Calculated properties

When the band of the Si-O stretch of OH bonded to Si (mixed with the bend of OH bonded to Si; one mode per cell) at the reacting site after the step O-H* + HfCl4 → O-HfCl3* + HCl on Si(100)-2×1 saturated with one OH and one H per dimer (OH groups aligned on one side of the row) (1.2 nm² surface cell) is calculated with r2SCAN+rVV10 (remark: the product may have lower forms), the mean internuclear distance r of the bonds taking part in the stretch is 1.665 Å, the longitudinal interatomic force constant (Cartesian IFC) of the bond is 23.6 eV/Å² and the weight of the assigned motion in the band is 67 %.
We ran TASK on substitutional silicon (Si_Hf) near the interface in an amorphous HfO$_{2}$-on-In$_{3}$GaZn$_{2}$O$_{8}$ stack, both layers amorphous (at a depth of 0.2 Å in amorphous In$_{3}$GaZn$_{2}$O$_{8}$ from interface 1, 6-fold coordinated by O) (remark: one site in one model; includes a wider rearrangement of the stack; involves a charge at which the stack's own anions bond to each other; not converged with the cell's size; the same calculation in HSE06 missed its lab check) and found that its disproportionation energy U_eff for 2 D^q → D^(q+1) + D^(q−1), q = +1 is -0.86 eV.